YNb3Fe8 [P3m1], neutral N interstitial, 36-atom cell by r2SCAN => maximum atomic displacement in the host lattice 0.382 Å
RbKTeF6 [P3], neutral Xe interstitial, 27-atom cell by r2SCAN => maximum atomic displacement in the host lattice 2.013 Å
Fe2CoGa [P4/mmm, No. 123], neutral N at an interstitial site, 32-atom cell by r2SCAN => maximum atomic displacement in the host lattice 0.104 Å
RbLiTeCl6 [P312, No. 149], neutral Li interstitial, 27-atom cell by r2SCAN => maximum atomic displacement in the host lattice 0.275 Å
CaIr2Ge2 [I4/mmm, No. 139], neutral Ar at an interstitial site, 25-atom cell by r2SCAN => maximum atomic displacement in the host lattice 0.417 Å
Ga5AlAs5Sb [Pm, No. 6], neutral Ga interstitial, 24-atom cell by r2SCAN => maximum atomic displacement in the host lattice 0.162 Å
kotulskite (PdTe) [P63/mmc], neutral Pd interstitial, 32-atom cell by r2SCAN => maximum atomic displacement in the host lattice 0.194 Å
IrO3 [R-3c, No. 167], neutral O interstitial, 32-atom cell by r2SCAN => maximum atomic displacement in the host lattice 0.195 Å
SrTcO3 [Imma, No. 74], neutral H at an interstitial site, 30-atom cell by r2SCAN => maximum atomic displacement in the host lattice 0.541 Å
CoNi6Ge4 [P3m1, No. 156], neutral Ge interstitial, 33-atom cell by r2SCAN => maximum atomic displacement in the host lattice 2.289 Å
Ba5Ca [P4/mmm, No. 123], neutral He at an interstitial site, 24-atom cell by r2SCAN => maximum atomic displacement in the host lattice 0.121 Å
In8N3As5 [Pmm2, No. 25], neutral In-site vacancy (site 2 of 5), 32-atom cell by r2SCAN => maximum atomic displacement in the host lattice 0.455 Å
Zn4S3Te [Cm], neutral O interstitial, 32-atom cell by HSE06 => maximum atomic displacement in the host lattice 0.545 Å
RbNaCuAs [P2_1/m, No. 11], neutral Xe at an interstitial site, 32-atom cell by r2SCAN => maximum atomic displacement in the host lattice 0.706 Å
Sr3VSi2O8 [P-3m1], neutral Sr vacancy (23-fold site), 42-atom cell by r2SCAN => maximum atomic displacement in the host lattice 0.468 Å
LaGe3 [R-3m, No. 166], neutral He at an interstitial site, 48-atom cell by PBEsol => maximum atomic displacement in the host lattice 0.159 Å
RbTlS [R3m, No. 160], neutral H at an interstitial site, 36-atom cell by HSE06 => maximum atomic displacement in the host lattice 0.642 Å
Mn2Ga2Ge [P-3m1], neutral Ge interstitial, 30-atom cell by r2SCAN => maximum atomic displacement in the host lattice 2.377 Å
RbTlC2O6 [R-3, No. 148], neutral He at an interstitial site, 40-atom cell by r2SCAN => maximum atomic displacement in the host lattice 0.091 Å
NaSrLaBr6 [P3, No. 143], neutral Sr interstitial, 27-atom cell by r2SCAN => maximum atomic displacement in the host lattice 2.279 Å
CaPdGa2Ge [I4mm, No. 107], neutral B at an interstitial site, 25-atom cell by r2SCAN => maximum atomic displacement in the host lattice 0.419 Å
CsAgSiAs2 [C2/m], neutral Ag vacancy, 30-atom cell by r2SCAN => maximum atomic displacement in the host lattice 0.242 Å
Ir7Ga [Fm-3m], neutral C interstitial, 32-atom cell by r2SCAN => maximum atomic displacement in the host lattice 0.240 Å
Hf4SiN3 [P6_3/mmc, No. 194], neutral C at an interstitial site, 48-atom cell by r2SCAN => maximum atomic displacement in the host lattice 0.073 Å